* amorphous In-Ga-Zn oxide (In:Ga:Zn = 1:3:2), O atom (bonded to 3 Ga at 1.88 to 1.96 Å), defect-free, quenched sample 4: r²SCAN (remark: such values missed their lab check; a learned potential made the glass) C_Q (e²qQ/h) of ¹⁷O 4.59 MHz, η (EFG) 0.62
* amorphous indium gallium zinc oxide with an atomic ratio of In:Ga:Zn = 1:1:4, O atom (bonded to 1 In and 3 Zn; 3.06 Å from the defect) at an O vacancy holding one H (charge -1; as H on metal; the missing O was bonded to 4 Zn; nearest metals Zn at 1.5 Å, Zn at 1.7 Å, In at 2.1 Å, Zn at 2.7 Å and Zn at 3.3 Å): LAK on r2SCAN geometries (remark: such values missed their lab check; a learned potential made the glass; it may ionize in a larger cell; metals trap two of the electrons, and in HSE06 such forms are almost never as stable as charge +1) C_Q (e²qQ/h) of ¹⁷O 2.72 MHz